Relaxed structures from a DFT study of randomly placed Ru atoms on Ni sites in NiSi (Pnma); 12.0 per 100 lattice sites, or 24% of the Ni sites

They can include metastable forms, forms that only their symmetry keeps from distorting, and reference structures, such as a clean host or a free molecule. Many lattices were held, and may come from another functional. Learned potentials proposed many of the starting structures, and made any amorphous part.

A periodic cell (73 Ni, 23 Ru and 96 Si atoms), relaxed in PBEsol with the lattice free:
192
Lattice="-0.0021 6.1949 -11.8101 -10.7375 -6.209 -5.9151 -10.7369 6.2105 5.9122" pbc="T T T"
Ni -10.735 -0.68 -15.865
Si -12.426 0.777 -15.085
Si -14.4 2.288 -14.338
Si -8.967 2.344 -14.336
Ni -16.084 3.786 -13.687
Ni -5.348 3.844 -13.659
Ni -10.646 0.732 -13.612
Ni -10.69 3.908 -13.617
Ni -13.381 0.664 -12.955
Ni -13.374 3.935 -13.01
Ni -8.01 0.802 -12.946
Ni -7.99 3.894 -12.934
Si -11.684 2.312 -12.306
Si -17.086 5.388 -12.251
Si -11.679 -0.8 -12.24
Si -6.365 2.365 -12.18
Si -11.696 5.387 -12.172
Si -6.352 5.399 -12.219
Si -15.095 3.817 -11.544
Si -15.102 0.742 -11.444
Si -9.719 0.77 -11.432
Si -9.727 3.893 -11.431
Si -4.341 3.896 -11.407
Ni -13.473 -0.838 -10.716
Ni -8.028 -0.779 -10.724
Ru -13.381 2.33 -10.733
Ni -8.122 2.355 -10.679
Ni -18.829 5.334 -10.681
Ni -8.131 5.45 -10.688
Ni -13.404 5.262 -10.641
Ni -2.691 5.551 -10.628
Ni -10.697 2.342 -10.051
Ru -10.712 -3.872 -10.01
Ru -10.737 -0.906 -10.035
Ru -16.145 2.326 -9.976
Ru -16.13 5.269 -10.011
Ni -10.783 5.391 -9.97
Ru -5.434 5.38 -9.951
Ru -5.414 2.409 -9.929
Si -12.432 0.71 -9.316
Si -7.093 0.8 -9.283
Si -1.671 3.916 -9.323
Si -17.794 6.929 -9.314
Si -12.464 6.949 -9.335
Si -12.467 -2.337 -9.197
Si -17.838 3.827 -9.167
Si -12.401 3.823 -9.182
Si -7.156 3.912 -9.184
Si -7.119 6.962 -9.227
Si -8.992 -0.787 -8.505
Si -14.374 2.306 -8.467
Si -14.337 8.564 -8.467
Si -14.405 -0.776 -8.442
Si -9.04 2.335 -8.419
Si -3.641 2.367 -8.389
Si -19.747 5.428 -8.411
Si -14.375 5.406 -8.438
Si -9.136 5.433 -8.43
Si -3.67 5.417 -8.434
Si -9.082 8.523 -8.428
Ni -10.776 7.013 -7.758
Ni -10.721 -2.287 -7.666
Ni -16.046 0.721 -7.692
Ru -10.723 0.784 -7.71
Ni -5.363 0.757 -7.739
Ni -10.687 3.809 -7.67
Ni -5.375 3.887 -7.66
Ni -5.359 7.025 -7.713
Ru -16.059 7.054 -7.735
Ni -10.669 10.128 -7.699
Ni -16.096 3.865 -7.616
Ni -8.007 0.7 -7.088
Ni -2.617 3.942 -7.081
Ni -8.05 6.919 -7.067
Ni -13.408 -2.337 -7.048
Ru -7.98 -2.323 -7.027
Ni -13.416 0.799 -7.016
Ni -18.726 3.797 -7.026
Ni -8.096 3.962 -7.028
Ni -13.36 6.949 -7.034
Ni -8.054 10.091 -7.03
Ru -13.367 10.197 -6.997
Ru -13.387 3.837 -6.946
Si -11.691 -3.904 -6.35
Si -11.767 -0.81 -6.281
Si -6.335 -0.752 -6.298
Si -17.042 2.284 -6.29
Si -6.4 2.33 -6.344
Si -17.09 5.433 -6.315
Si -11.719 5.435 -6.305
Si -6.355 5.448 -6.312
Si -11.772 8.544 -6.344
Si -6.382 8.502 -6.323
Si -11.728 2.306 -6.22
Si -11.676 11.68 -6.23
Si -4.388 0.788 -5.591
Si -20.411 3.834 -5.602
Si -9.802 6.995 -5.581
Si -9.657 -5.451 -5.538
Si -15.183 -2.386 -5.543
Si -9.74 -2.309 -5.502
Si -15.084 0.732 -5.48
Si -9.808 0.714 -5.493
Si -4.4 3.893 -5.531
Si -15.134 7.03 -5.52
Si -9.793 10.104 -5.458
Si -15.153 3.891 -5.401
Si -9.764 3.905 -5.409
Ru -13.492 -3.901 -4.81
Ni -13.495 -0.916 -4.808
Ni -18.76 2.256 -4.793
Ru -8.168 2.267 -4.781
Ru -2.706 2.316 -4.813
Ni -13.48 5.536 -4.767
Ni -8.092 5.513 -4.786
Ru -8.165 8.519 -4.785
Ni -8.011 -3.875 -4.734
Ni -8.088 -0.706 -4.738
Ni -13.46 2.283 -4.714
Ni -13.404 8.482 -4.726
Ru -10.7 -3.91 -4.066
Ni -10.792 -0.862 -4.057
Ni -16.132 -0.795 -4.101
Ni -5.411 -0.653 -4.093
Ni -16.121 2.257 -4.064
Ni -10.838 2.264 -4.067
Ru -5.426 2.279 -4.065
Ni -16.178 5.516 -4.071
Ni -10.764 5.529 -4.124
Ni -5.393 5.465 -4.067
Ni -10.832 8.478 -4.089
Si -7.013 -2.274 -3.398
Si -12.463 0.688 -3.388
Si -17.756 3.851 -3.401
Si -12.48 3.924 -3.443
Si -7.088 3.903 -3.379
Si -12.438 -2.361 -3.322
Si -17.777 0.757 -3.347
Si -7.116 0.768 -3.271
Si -1.696 0.779 -3.3
Si -12.449 6.968 -3.319
Si -7.066 6.975 -3.297
Si -14.47 -0.839 -2.608
Si -9.046 -0.807 -2.56
Si -3.707 -0.736 -2.598
Si -14.435 5.476 -2.597
Si -8.995 5.461 -2.58
Si -19.742 2.316 -2.538
Si -14.401 2.323 -2.541
Si -9.08 2.308 -2.511
Si -3.661 2.302 -2.515
Si -9.106 8.502 -2.536
Ni -16.037 3.906 -1.852
Ru -10.745 3.973 -1.863
Ni -10.693 10.115 -1.891
Ni -10.707 0.717 -1.829
Ni -16.097 0.787 -1.82
Ni -5.365 0.754 -1.797
Ni -5.362 3.922 -1.818
Ni -10.707 6.886 -1.834
Ru -13.412 0.646 -1.153
Ni -2.652 0.699 -1.156
Ni -8.041 3.896 -1.199
Ni -13.458 3.972 -1.207
Ni -13.388 6.96 -1.171
Ni -8.074 0.677 -1.124
Ni -18.683 0.82 -1.123
Ni -8.012 7.045 -1.137
Si -11.757 2.318 -0.5
Si -6.413 2.33 -0.496
Si -11.686 8.529 -0.478
Si -17.034 2.346 -0.391
Si -6.346 5.416 -0.43
Si -11.768 5.463 -0.362
Si -4.427 0.771 0.343
Si -9.787 0.768 0.421
Si -9.828 3.91 0.374
Si -15.128 3.973 0.407
Si -9.731 6.966 0.36
Si -15.088 0.752 0.467
Ru -8.123 2.379 1.112
Ru -13.427 2.477 1.123
Ru -8.077 5.366 1.116
Ni -13.452 5.497 1.124
Ni -5.426 2.25 1.827
Ni -10.786 2.325 1.814
Ni -16.141 2.366 1.772
Ni -10.771 5.547 1.862
Si -7.049 3.85 2.62
Si -12.378 3.979 2.576
Si -8.997 5.457 3.385
Ni -10.666 6.93 4.117

A periodic cell (73 Ni, 23 Ru and 96 Si atoms), relaxed in PBEsol with the lattice free:
192
Lattice="-0.0031 -0.0065 -11.8451 -10.7429 -9.2649 -0.0086 -10.7406 9.2621 0.003" pbc="T T T"
Si -15.17 -5.4 -11.484
Si -15.163 -2.302 -11.483
Si -9.697 -2.309 -11.51
Si -15.104 3.812 -11.481
Si -9.724 3.787 -11.522
Si -9.746 -5.399 -11.422
Si -4.399 -2.295 -11.447
Si -9.713 0.743 -11.416
Si -4.396 0.74 -11.448
Si -20.506 0.763 -11.443
Si -15.138 0.761 -11.412
Si -9.824 6.959 -11.41
Ru -13.459 -3.832 -10.827
Ni -8.125 -6.965 -10.7
Ni -13.442 -6.874 -10.693
Ni -8.085 -3.833 -10.732
Ni -13.441 -0.86 -10.72
Ni -18.858 -0.768 -10.716
Ni -8.051 -0.807 -10.721
Ni -2.743 -0.803 -10.667
Ni -13.442 2.311 -10.71
Ni -8.116 2.258 -10.745
Ni -13.48 5.368 -10.738
Ni -8.086 5.435 -10.732
Ni -16.222 -3.834 -10.092
Ni -10.704 -3.757 -10.11
Ni -16.164 -0.815 -10.052
Ni -10.784 2.331 -10.054
Ru -10.796 5.262 -10.086
Ni -10.773 -6.985 -10.027
Ru -5.392 -3.902 -9.992
Ni -10.711 -0.848 -10.027
Ni -5.407 -0.742 -10.014
Ru -5.428 2.249 -10.027
Ni -16.152 2.355 -10.048
Ni -10.805 8.55 -10.018
Si -12.42 -5.361 -9.319
Si -7.075 -5.439 -9.286
Si -17.823 -2.316 -9.3
Si -12.406 -2.326 -9.288
Si -7.025 -2.299 -9.272
Si -12.396 0.724 -9.347
Si -7.09 0.741 -9.265
Si -17.847 0.768 -9.337
Si -1.713 0.798 -9.307
Si -12.486 3.812 -9.258
Si -7.125 3.862 -9.318
Si -12.495 6.901 -9.341
Si -14.431 -3.839 -8.603
Si -14.409 -0.779 -8.586
Si -14.423 2.248 -8.566
Si -9.062 -6.966 -8.465
Si -8.989 -3.803 -8.546
Si -19.8 -0.783 -8.53
Si -9.024 -0.788 -8.465
Si -3.652 -0.726 -8.464
Si -9.118 2.286 -8.546
Si -3.663 2.362 -8.485
Si -9.089 5.397 -8.471
Si -14.456 5.356 -8.413
Ni -10.722 -8.55 -7.765
Ru -10.616 -5.306 -7.816
Ni -16.125 -2.277 -7.776
Ru -16.149 0.72 -7.769
Ni -10.671 0.71 -7.766
Ru -10.777 7.013 -7.772
Ni -10.629 -2.339 -7.743
Ni -5.32 -2.22 -7.722
Ni -5.334 0.749 -7.705
Ni -16.129 3.716 -7.7
Ni -10.744 3.811 -7.695
Ru -5.374 3.939 -7.713
Ni -7.961 -5.369 -7.07
Ru -13.363 -5.336 -7.059
Ni -18.791 -2.278 -7.1
Ru -13.371 -2.295 -7.086
Ni -18.824 0.724 -7.067
Ni -8.046 0.826 -7.067
Ni -2.645 0.88 -7.056
Ru -8.097 3.76 -7.081
Ni -13.451 6.897 -7.073
Ni -7.994 -2.331 -7.041
Ru -13.335 0.733 -7.05
Ru -13.409 3.747 -7.013
Si -6.316 -3.873 -6.366
Si -11.668 -6.916 -6.345
Si -11.666 -3.816 -6.255
Si -17.147 -0.83 -6.271
Si -11.653 -0.809 -6.274
Si -6.381 -0.73 -6.338
Si -1.077 -0.73 -6.315
Si -17.144 2.269 -6.276
Si -11.667 2.26 -6.272
Si -6.334 2.304 -6.282
Si -11.751 5.383 -6.299
Si -6.398 5.478 -6.294
Si -9.707 -5.37 -5.58
Si -4.401 -2.312 -5.552
Si -9.84 6.97 -5.58
Si -15.157 -5.343 -5.483
Si -15.153 -2.289 -5.532
Si -9.685 -2.321 -5.473
Si -20.507 0.715 -5.517
Si -15.136 0.719 -5.501
Si -9.704 0.773 -5.513
Si -4.352 0.775 -5.515
Si -15.151 3.821 -5.453
Si -9.767 3.848 -5.45
Ni -8.09 -6.936 -4.785
Ni -8.045 -3.865 -4.809
Ni -18.874 -0.857 -4.776
Ni -8.043 -0.768 -4.782
Ni -2.77 -0.809 -4.81
Ni -2.745 2.356 -4.784
Ru -13.435 -3.787 -4.667
Ni -13.423 -0.846 -4.742
Ni -13.428 2.254 -4.749
Ni -8.065 2.257 -4.745
Ni -13.512 5.454 -4.732
Ru -8.09 5.539 -4.706
Ni -16.173 2.262 -4.152
Ru -10.748 -6.881 -4.127
Ni -10.709 -3.898 -4.074
Ni -5.361 -3.806 -4.13
Ni -16.141 -3.746 -4.081
Ni -16.155 -0.815 -4.099
Ni -5.42 -0.793 -4.118
Ni -10.684 -0.747 -4.079
Ni -10.742 2.254 -4.075
Ni -5.393 2.267 -4.125
Ni -10.834 8.448 -4.12
Ru -10.847 5.441 -4.031
Si -7.067 -5.404 -3.415
Si -7.051 -2.339 -3.387
Si -17.85 0.727 -3.433
Si -12.406 0.722 -3.376
Si -7.048 0.767 -3.358
Si -1.731 0.775 -3.415
Si -12.446 3.819 -3.396
Si -7.086 3.865 -3.419
Si -12.443 -5.412 -3.307
Si -12.365 -2.262 -3.28
Si -12.5 6.983 -3.313
Si -17.822 -2.261 -3.243
Si -14.382 2.268 -2.664
Si -9.039 -3.889 -2.556
Si -19.812 -0.786 -2.588
Si -14.408 -0.756 -2.615
Si -8.985 -0.77 -2.558
Si -3.768 -0.79 -2.594
Si -9.03 2.279 -2.557
Si -3.67 2.315 -2.616
Si -9.009 -6.944 -2.541
Si -14.387 -3.803 -2.467
Si -14.381 5.381 -2.495
Si -9.075 5.441 -2.459
Ni -5.362 -2.429 -1.851
Ni -5.377 0.847 -1.852
Ru -16.072 3.792 -1.877
Ru -5.366 3.85 -1.863
Ru -10.686 -8.521 -1.823
Ni -10.695 -5.434 -1.784
Ni -10.626 -2.274 -1.846
Ni -16.077 -2.235 -1.819
Ni -10.645 0.733 -1.842
Ru -16.143 0.803 -1.843
Ni -10.71 3.774 -1.839
Ni -10.758 7.043 -1.765
Ni -13.389 -5.515 -1.158
Ni -7.978 -2.342 -1.165
Ru -2.708 0.72 -1.151
Ni -13.35 3.721 -1.153
Ni -8.036 -5.385 -1.12
Ni -18.828 -2.247 -1.066
Ni -13.372 -2.155 -1.145
Ni -2.691 -2.199 -1.128
Ni -18.776 0.748 -1.133
Ni -8.002 0.742 -1.126
Ru -13.341 0.763 -1.114
Ni -8.046 3.828 -1.15
Si -11.702 -3.84 -0.509
Si -6.336 -0.792 -0.455
Si -11.789 5.392 -0.482
Si -11.727 -6.948 -0.354
Si -6.336 -3.897 -0.382
Si -17.125 -0.778 -0.355
Si -11.661 -0.766 -0.373
Si -11.674 2.271 -0.397
Si -6.374 2.311 -0.378
Si -6.414 5.462 -0.444
Si -0.995 -0.756 -0.312
Si -17.149 2.31 -0.328

A periodic cell (73 Ni, 23 Ru and 96 Si atoms), relaxed in PBEsol with the lattice free:
192
Lattice="5.3749 -0.0129 -11.8555 10.7457 6.1626 5.9336 5.381 -12.3275 -0.0126" pbc="T T T"
Si 6.333 -2.279 -11.464
Ni 7.973 -6.888 -10.714
Ni 8.017 -3.803 -10.654
Ru 8.1 -0.714 -10.673
Ru 10.658 -10.043 -10.072
Ru 10.679 -6.992 -10.038
Ni 10.753 -3.968 -9.989
Ru 5.287 -0.741 -10.009
Si 8.981 -8.519 -9.302
Si 14.452 -8.499 -9.287
Si 9.01 -5.395 -9.299
Si 9.11 -2.332 -9.267
Si 9.121 0.792 -9.213
Si 12.483 -10.014 -8.526
Si 12.411 -6.992 -8.51
Si 7.043 -6.908 -8.521
Si 7.089 -3.831 -8.473
Si 12.407 -0.725 -8.473
Si 12.485 -3.922 -8.447
Si 7.125 -0.741 -8.436
Ru 16.235 -8.482 -7.789
Ni 10.759 -5.366 -7.771
Ni 10.823 -2.383 -7.817
Ni 10.817 0.919 -7.77
Ni 10.76 -8.573 -7.666
Ni 16.168 -5.557 -7.705
Ni 5.453 -2.315 -7.716
Ru 5.41 0.799 -7.637
Ru 8.073 -8.492 -7.07
Ni 13.467 -5.55 -7.059
Ni 8.104 -5.436 -7.09
Ni 13.448 -2.272 -7.115
Ni 13.482 0.817 -7.089
Ni 13.528 3.812 -7.075
Ru 13.435 -8.459 -6.997
Ni 8.133 -2.317 -7.041
Ni 8.152 0.835 -6.998
Si 9.761 -3.864 -6.381
Si 15.113 -3.943 -6.4
Si 9.776 -0.749 -6.417
Si 15.166 2.314 -6.36
Si 9.788 -6.949 -6.345
Si 4.405 -0.832 -6.338
Si 15.11 -0.711 -6.264
Si 15.071 5.408 -6.296
Si 9.771 -10.001 -6.193
Si 15.167 -6.98 -6.23
Si 9.764 2.343 -6.249
Si 6.399 -5.377 -5.606
Si 11.733 -5.427 -5.603
Si 11.816 -2.304 -5.623
Si 11.778 0.79 -5.61
Si 6.39 -8.474 -5.517
Si 17.095 -5.452 -5.511
Si 6.391 -2.347 -5.508
Si 17.07 -2.321 -5.484
Si 6.365 0.754 -5.466
Si 17.1 0.833 -5.482
Si 11.791 3.816 -5.523
Si 11.721 -8.447 -5.416
Ni 13.465 -3.937 -4.852
Ni 18.731 -6.952 -4.758
Ni 8.085 -6.871 -4.787
Ni 8.028 -3.869 -4.85
Ni 18.69 -3.939 -4.772
Ru 2.665 -0.799 -4.85
Ni 8.005 -0.773 -4.81
Ni 13.445 -0.708 -4.805
Ni 13.458 2.31 -4.805
Ni 8.047 -10.094 -4.743
Ni 13.413 -6.893 -4.734
Ni 7.986 2.25 -4.695
Ru 10.74 -3.82 -4.173
Ru 10.734 -0.766 -4.181
Ru 5.376 -6.888 -4.121
Ni 10.707 -6.835 -4.086
Ni 5.352 -3.944 -4.123
Ni 16.064 -3.87 -4.104
Ni 5.378 -0.822 -4.058
Ni 16.071 -0.758 -4.073
Ni 16.085 2.415 -4.077
Ni 10.754 -10.031 -4.024
Ni 16.147 -7.047 -4.05
Ru 10.705 2.231 -4.036
Si 9.078 -8.461 -3.407
Si 14.4 -8.484 -3.371
Si 9.04 -5.356 -3.361
Si 14.483 -5.428 -3.382
Si 3.686 -2.398 -3.374
Si 8.992 -2.315 -3.385
Si 14.434 -2.332 -3.425
Si 3.719 0.743 -3.363
Si 14.467 0.819 -3.372
Si 19.721 -5.39 -3.298
Si 8.985 0.701 -3.302
Si 14.398 3.852 -3.305
Si 7.121 -10.017 -2.569
Si 7.064 -6.94 -2.571
Si 12.456 -6.902 -2.565
Si 7.052 -3.862 -2.632
Si 12.471 -3.877 -2.619
Si 17.736 -3.882 -2.59
Si 1.731 -0.79 -2.645
Si 12.482 -0.751 -2.581
Si 17.832 -6.955 -2.465
Si 7.043 -0.83 -2.508
Si 7.063 2.31 -2.514
Si 12.441 2.273 -2.524
Ni 5.432 -8.569 -1.866
Ni 10.808 -8.452 -1.869
Ni 16.156 -2.298 -1.869
Ni 16.176 0.813 -1.866
Ni 16.14 -5.463 -1.835
Ni 10.826 -5.384 -1.843
Ni 5.366 -5.297 -1.792
Ni 5.419 -2.388 -1.827
Ru 10.728 -2.288 -1.765
Ni 10.728 0.661 -1.777
Ni 5.42 0.758 -1.838
Ni 10.734 3.909 -1.813
Ni 13.455 -8.486 -1.15
Ni 8.117 -8.377 -1.198
Ni 13.492 -5.351 -1.163
Ru 2.709 -2.363 -1.153
Ru 13.523 -2.367 -1.192
Ni 2.789 0.694 -1.218
Ni 13.491 0.803 -1.184
Ru 8.097 -5.391 -1.121
Ni 18.789 -5.288 -1.146
Ni 8.025 -2.428 -1.132
Ni 8.06 0.779 -1.115
Ni 13.463 3.741 -1.149
Si 9.791 -10.001 -0.502
Si 4.385 -6.931 -0.459
Si 9.755 2.295 -0.466
Si 9.802 -6.925 -0.41
Si 15.113 -6.939 -0.422
Si 15.173 -3.865 -0.395
Si 4.448 -0.8 -0.424
Si 15.159 -0.744 -0.438
Si 15.152 2.304 -0.399
Si 4.39 -3.85 -0.317
Si 9.785 -3.88 -0.337
Si 9.678 -0.782 -0.341
Si 6.365 -11.562 0.26
Si 6.372 -8.513 0.29
Si 11.69 0.787 0.348
Si 11.709 3.808 0.348
Si 11.738 -8.45 0.38
Si 6.369 -5.419 0.408
Si 11.811 -5.42 0.353
Si 17.083 -5.369 0.419
Si 11.699 -2.311 0.442
Si 6.377 0.764 0.372
Si 6.381 -2.356 0.458
Ru 8.101 -10.066 1.075
Ni 8.055 -7.067 1.127
Ni 13.445 -6.991 1.085
Ni 13.427 -3.843 1.15
Ni 7.995 -0.76 1.143
Ru 13.358 -0.687 1.131
Ni 8.043 2.344 1.092
Ni 13.374 2.294 1.105
Ni 8 -3.84 1.198
Ni 16.078 -7.008 1.733
Ni 10.736 -6.875 1.764
Ni 16.084 -3.757 1.787
Ni 5.4 -0.732 1.825
Ni 10.662 -0.674 1.829
Ni 5.416 2.272 1.758
Ni 10.69 2.314 1.794
Ru 10.695 -4.004 1.857
Si 14.41 -5.401 2.464
Si 9.043 -2.292 2.518
Si 9.086 3.853 2.535
Si 9.014 -5.499 2.584
Si 14.383 -2.292 2.585
Si 9.044 0.789 2.556
Si 14.397 0.828 2.62
Si 12.497 -6.923 3.302
Si 7.124 2.347 3.29
Si 12.351 2.283 3.347
Si 12.427 -3.884 3.384
Si 12.459 -0.724 3.354
Ru 16.156 -5.443 3.985
Ni 10.762 0.707 4.114
Ni 10.737 3.957 4.088
Ru 10.714 -2.211 4.15
Ni 13.435 -5.384 4.779
Ru 13.477 -2.325 4.829
Ni 13.457 0.848 4.835
Si 15.123 -3.887 5.514
